First-principles data

| crystal | system | method | remark | ΔE_elec(singlet − triplet) [eV] |
|---|---|---|---|---|
| gaseous ClO⁺ | triplet, cation of: chlorine monoxide | B2GP-PLYP-D3(BJ)//ωB97X-D3(BJ) | the singlet is spin-contaminated, so the true gap is probably about twice this | 0.41 |